Computed values

Compound & Case & Method & Remark & C 1s core ionization energy (relative to the vacuum level of the surface with no adsorbate, calibrated using one experimental peak) [eV] \\
\hline
hydroxylated m-HfO2(-111) surface with terminal OH, bridging OH and H2O coverages of 2.3, 2.3 and 2.3 nm⁻² & C atom (in C5HF6O2; bonded to 3 F and C; one of 2 alike) of reacted hexafluoroacetylacetone (enol) (split into C5HF6O2 (on Hf) and H (on O)), 0.76 nm⁻² coverage & PBEsol ΔSCF on r²SCAN+rVV10 geometries & its lab check passed, but had no case like this; other products may be lower & 297.14 \\